Calculated properties

r2SCAN+rVV10 with HSE06 band edges run on Co2MnSi(111) (Fm-3m) contact on CdF2(111) (Fm-3m) (remark: this method failed a lab check: a barrier's change between two metals on one substrate) finished: electron barrier = 0.19 eV, hole barrier = 5.04 eV
r2SCAN+rVV10 with HSE06 band edges run on Fm-3m Ni(100) on P4/nmm SnO(001) (remark: this method failed a lab check: a barrier's change between two metals on one substrate) finished: electron barrier = -0.15 eV, hole barrier = 0.39 eV
r2SCAN+rVV10 with HSE06 band edges run on WN(0001) (P-6m2) contact on Si3N4(10-10) (P31c) (remark: this method failed a lab check: a barrier's change between two metals on one substrate) finished: electron barrier = 3.72 eV, hole barrier = 2.43 eV
r2SCAN+rVV10 with HSE06 band edges run on P63/m Nb3S4(11-20) on P63/mmc MnTe(10-10) (remark: this method failed a lab check: a barrier's change between two metals on one substrate) finished: electron barrier = 0.67 eV, hole barrier = 0.39 eV
r2SCAN with HSE06 band edges run on ZnSe(001) covered by CoSi2 (remark: this method failed a lab check: a barrier's change between two contacts on one III–V crystal; this method failed a lab check: a barrier's change between two nitrides or other such compounds on Si or Ge) finished: electron barrier = 1.09 eV, hole barrier = 1.20 eV
r2SCAN with HSE06 band edges run on Si(110) covered by CoSi2, with O segregation (remark: this method failed its lab check) finished: electron barrier = 0.56 eV, hole barrier = 0.56 eV
r2SCAN+rVV10 with HSE06 band edges run on WSi2(001) (I4/mmm) contact on HfS2(0001) (P-3m1) (remark: this method failed a lab check: a barrier's change between two metals on one substrate) finished: electron barrier = 0.22 eV, hole barrier = 1.63 eV
r2SCAN with HSE06 band edges run on SiGe(110) covered by YAs (remark: this method failed its lab check) finished: electron barrier = 0.62 eV, hole barrier = 0.41 eV
r2SCAN with HSE06 band edges run on GaAs(110) covered by Nb4N5 (remark: this method failed its lab check) finished: electron barrier = 0.72 eV, hole barrier = 0.50 eV
r2SCAN+rVV10 with HSE06 band edges run on NbRu(110) (P4/mmm) contact on B4C(010) (Cm) (remark: this method failed a lab check: a barrier's change between two metals on one substrate) finished: electron barrier = 2.24 eV, hole barrier = 1.55 eV
r2SCAN with HSE06 band edges run on NbSi2 on InP(110) (remark: this method failed a lab check: a barrier's change between two contacts on one III–V crystal; this method failed a lab check: a barrier's change between two nitrides or other such compounds on Si or Ge) finished: electron barrier = 0.41 eV, hole barrier = 0.92 eV
r2SCAN with HSE06 band edges run on SiGe(100) covered by NbO (remark: this method failed its lab check) finished: electron barrier = 0.70 eV, hole barrier = 0.34 eV